Simulation summary

crystal; space group; case; functional; result
Co2SrP2; P3_221, trigonal; at the lattice parameters of SrIr2P2; HSE; calculated minimum vertical band gap 0.657 eV
Ag3Na3Sb2; R-3m, rhombohedral; uniaxial strain ε = +2% along [0001]; r²SCAN0; "calculated minimum vertical band gap 1.934 eV; strain energy E_s 1.293 meV/atom; uniaxial tensile stress (negative in compression) 0.781 GPa"